First-principles data

rutile SnO2, diffusion of interstitial Pt, path: the lowest for long-range travel along one line, charge +2 by PBEsol (remark: not checked against measurements) -> lowest principal value of the saddle's elastic dipole less the ground state's orientation average (positive if it expands the crystal) -3.2 eV, middle principal value of the saddle's elastic dipole less the ground state's orientation average (positive if it expands the crystal) -0.4 eV, highest principal value of the saddle's elastic dipole less the ground state's orientation average (positive if it expands the crystal) -0.4 eV